First-principles data

Q: What does DFT-PBEsol give for Si$_2$W$_2$Zr (No. 127)?
A: The electronic DOS in a window of about ±0.2 eV centered on the Fermi energy is 0.609 states/eV per atom, the modulus of rigidity (Hill average) is 61.92 GPa, the aggregate Young's modulus Y (VRH) is 168.9 GPa, the C$_{11}$ is 262.9 GPa, the C$_{12}$ is 155.5 GPa and the C$_{13}$ is 189.2 GPa.

Q: What does DFT-PBEsol give for BeSSe$_4$Sn$_4$ (No. 160) (at the lattice parameters of BeZn$_4$SSe$_4$)?
A: The electronic DOS in a window of about ±0.2 eV centered on the Fermi energy is 0.465 states/eV per atom.

Task: estimate the BLYP result for GaNb$_6$Pd (No. 200).
Answer: electronic DOS in a window of about ±0.2 eV centered on the Fermi energy 1.523 states/eV per atom

Q: What does HSEsol give for ordered Ba$_{0.5}$Ca$_{0.5}$ZnAl (No. 164)?
A: The electronic DOS in a window of about ±0.2 eV centered on the Fermi energy is 0.394 states/eV per atom, the modulus of rigidity (Hill average) is 33.68 GPa, the aggregate Young's modulus Y (VRH) is 80.82 GPa, the C$_{11}$ is 111.0 GPa, the C$_{12}$ is 23.23 GPa and the C$_{13}$ is 15.90 GPa.